| compound | space group | case | theory | remark | result |
|---|---|---|---|---|---|
| ordered In0.5Ga0.5Se | R3m, #160 | under biaxial strain of +3% in the (0001) plane | PBEsol+D3 | - | E(ε) − E(0) 12.06 meV atom⁻¹; avg. in-plane stress (+ = tension) 2.523 GPa |
| ordered W0.5Mo0.5O3 | P4cc, #103 | -2.4% biaxial strain in (001), no Poisson relaxation | LDA | - | E(ε) − E(0) 13.91 meV atom⁻¹; avg. in-plane stress (+ = tension) -8.093 GPa |
| Zn2PbSn | Pm | +1% biaxial strain in the (001) plane | MACE-MPA-0 (machine-learned potential) | doubtful | E(ε) − E(0) 0.605 meV atom⁻¹; avg. in-plane stress (+ = tension) 0.399 GPa |
| La-123 (La-123) | - | -1% strain applied along the [001] axis | PBE | - | E(ε) − E(0) 0.633 meV atom⁻¹; σ (uniaxial, tension positive) -1.236 GPa |
| CdZn2S3 | Imm2, #44 | under biaxial strain of +0.5% in the (100) plane | PET-OMat-S+D3(BJ) (machine-learned potential) | - | E(ε) − E(0) 0.388 meV atom⁻¹; avg. in-plane stress (+ = tension) 0.601 GPa |
| zinc-blende CdSe | F-43m | +1.5% uniaxial strain along [001] | PET-OMat-S (machine-learned potential) | - | E(ε) − E(0) 0.592 meV atom⁻¹; σ (uniaxial, tension positive) 0.416 GPa |
| stannite-type Cu2HgSnSe4 | - | +3% strain applied along the [001] axis | r²SCAN | - | E(ε) − E(0) 2.469 meV atom⁻¹; σ (uniaxial, tension positive) 1.123 GPa |
| MnFePtNi | P4mm, #99 | under biaxial strain of -2.4% in the (110) plane | MACE-MPA-0 (machine-learned potential) | - | E(ε) − E(0) 14.66 meV atom⁻¹; avg. in-plane stress (+ = tension) -7.652 GPa |
| GaAl3N4 | R-3m | -1.5% biaxial strain in the (11-20) plane | MACE-MPA-0 (machine-learned potential) | - | E(ε) − E(0) 7.115 meV atom⁻¹; avg. in-plane stress (+ = tension) -9.014 GPa |
| silver zinc tin sulfide (Ag2ZnSnS4) | I-42m, #121 | under biaxial strain of +1.6% in the (100) plane | PBEsol | - | E(ε) − E(0) 1.808 meV atom⁻¹; avg. in-plane stress (+ = tension) 0.828 GPa |
| zinc-blende gallium bismuthide | F-43m, #216 | -0.8% strain applied along the [001] axis | r²SCAN | - | E(ε) − E(0) 0.261 meV atom⁻¹; σ (uniaxial, tension positive) -0.334 GPa |
| triniobium tin (Nb3Sn) | Pm-3m, #221 | +1.2% shear deformation between [001] and [110] | PET-MAD-S 1.6 (machine-learned potential) | - | E(ε) − E(0) 0.515 meV atom⁻¹; τ_shear 0.800 GPa |
| ordered Sn0.5Ge0.5 | R3m, #160 | +1.5% biaxial strain in (0001), no Poisson relaxation | GFN1-xTB (tight binding) | - | E(ε) − E(0) 5.047 meV atom⁻¹; avg. in-plane stress (+ = tension) 1.774 GPa |
| pilsenite (Bi4Te3) | - | under biaxial strain of -1.5% in the (0001) plane | LDA | - | E(ε) − E(0) 3.290 meV atom⁻¹; avg. in-plane stress (+ = tension) -1.081 GPa |
| MgAg4Cd2Sn | R-3m, #166 | uniaxial ε_[0001] = -1.5%, ε⊥ = 0 | MACE-MPA-0 (machine-learned potential) | - | E(ε) − E(0) 1.288 meV atom⁻¹; σ (uniaxial, tension positive) -1.425 GPa |
| Mn2ZnAl | P4/mmm, #123 | -0.8% strain applied along the [001] axis | PET-OMat-S (machine-learned potential) | - | E(ε) − E(0) 0.465 meV atom⁻¹; σ (uniaxial, tension positive) -1.380 GPa |
| gallium(II) selenide (GaSe) | - | isolated sheet, biaxial strain ε∥ = -1% | PBEsol | - | E(ε) − E(0) 2.212 meV atom⁻¹ |
| ordered Si0.5Ge0.5 | P3m1, #156 | uniaxial ε_[11-20] = +3.6%, ε⊥ = 0 | GFN1-xTB (tight binding) | - | E(ε) − E(0) 11.52 meV atom⁻¹; σ (uniaxial, tension positive) 4.217 GPa |
| germanium monoselenide (GeSe) | - | isolated sheet, biaxial strain ε∥ = +1.5% | PET-OMat-S (machine-learned potential) | - | E(ε) − E(0) 2.786 meV atom⁻¹; avg. in-plane σ2D (tension > 0) 0.661 N/m |
| titanium(IV) sulfide (TiS2) | P-3m1, #164 | under biaxial strain of +2.4% in the (0001) plane | PBE+D3(BJ) | - | E(ε) − E(0) 9.657 meV atom⁻¹; avg. in-plane stress (+ = tension) 3.752 GPa |
| Ba2ZrTiO6 | Pmm2, #25 | +1.5% strain applied along the [001] axis | PBEsol | - | E(ε) − E(0) 1.536 meV atom⁻¹; σ (uniaxial, tension positive) 2.530 GPa |
| TiSi4C5 | R3m, #160 | +2% biaxial strain in (0001), no Poisson relaxation | PET-MAD-S 1.6+D3(BJ) (machine-learned potential) | - | E(ε) − E(0) 13.85 meV atom⁻¹; avg. in-plane stress (+ = tension) 9.942 GPa |
| Cs4RhCuC4 | P-3m1, #164 | under biaxial strain of +3% in the (11-20) plane | PET-OMat-S (machine-learned potential) | - | E(ε) − E(0) 16.00 meV atom⁻¹; avg. in-plane stress (+ = tension) 2.745 GPa |
| Ge2Bi2Te5 | Cm | +2.25% uniaxial strain along [100], other dimensions held | PBEsol | - | E(ε) − E(0) 2.884 meV atom⁻¹; σ (uniaxial, tension positive) 1.374 GPa |